First-principles data

According to HSE06, neutral interstitial N (N_i) in Hf3Rh2NiGa2Al (Cm, No. 8) (27-atom supercell) has a mean density of states in a window of roughly ±0.4 eV centred on EF of 0.369 states/eV per atom. At the PBEsol level, a La dopant on a Pu site (La_Pu) in fluorite-type PuH2 (substituted fraction x = 1/8) (remark: not the ground state; doubtful) shows a mean density of states in a window of roughly ±0.4 eV centred on EF of 1.533 states/eV per atom, a spin polarization ratio near the Fermi energy of 82.87 % and a total magnetization of the cell of 38.1 μB. At the HSE06 level, Mn substituting for Cr in CrCuAl2 (P4/mmm) (1 in 8) shows a mean density of states in a window of roughly ±0.4 eV centred on EF of 0.286 states/eV per atom, a spin polarization ratio near the Fermi energy of 1.51 % and a max. atomic spin moment ms of 3.638 μB. At the LDA level, GaSnBi (Cm, No. 8) shows a mean density of states in a window of roughly ±0.4 eV centred on EF of 0.487 states/eV per atom. According to HSE06, a neutral Hf antisite on the Al site (Hf_Al) in HfGaAl2 (I4/mmm, No. 139) (36-atom supercell) has a mean density of states in a window of roughly ±0.4 eV centred on EF of 0.262 states/eV per atom. At the rev-vdW-DF2 level, A15 Ta3Au shows a mean density of states in a window of roughly ±0.4 eV centred on EF of 1.117 states/eV per atom. According to r2SCAN, a neutral Y monovacancy (V_Y) in Y2Ge3 (Immm, No. 71) (25-atom supercell) has a mean density of states in a window of roughly ±0.4 eV centred on EF of 0.389 states/eV per atom. According to r2SCAN+SOC, a Pb dopant on a Sn site (Pb_Sn) in Ag7Sn (Fm-3m, No. 225) (substituted fraction x = 1/4) (remark: doubtful) has a mean density of states in a window of roughly ±0.4 eV centred on EF of 0.287 states/eV per atom. At the PBEsol level, MnAu14Ge (Amm2, No. 38) shows a mean density of states in a window of roughly ±0.4 eV centred on EF of 0.377 states/eV per atom, a spin polarization ratio near the Fermi energy of -11.19 % and a max. atomic spin moment ms of 4.029 μB. According to PBEsol, a Hg dopant on a Zn site (Hg_Zn) (site 2 of 3) in Sr2Zn4In3Ge (C222, No. 21) (substituted fraction x = 1/12) has a mean density of states in a window of roughly ±0.4 eV centred on EF of 0.357 states/eV per atom. At the SOGGA level, MnAu6CdAg (Cm) shows a mean density of states in a window of roughly ±0.4 eV centred on EF of 0.309 states/eV per atom, a spin polarization ratio near the Fermi energy of -9.63 % and a max. atomic spin moment ms of 3.940 μB. According to SCAN, MoCoNiSi3 (Pm) has a mean density of states in a window of roughly ±0.4 eV centred on EF of 0.487 states/eV per atom.